WC gives ruthenium lead boride (Ru8PbB9) [#160] (large pair separation) a DOS near EF (about ±0.4 eV) of 0.319 states/eV per atom.
r²SCAN gives a Sb dopant on a Si site (4-fold site) in plutonium platinum silicide (PuPt2Si2) [#67] (1/12 substitution) (remark: not the ground state) a DOS near EF (about ±0.4 eV) of 0.789 states/eV per atom, a spin polarization P close to the Fermi level of 46.97 % and a net spin magnetic moment per cell of 31.96 μ_B.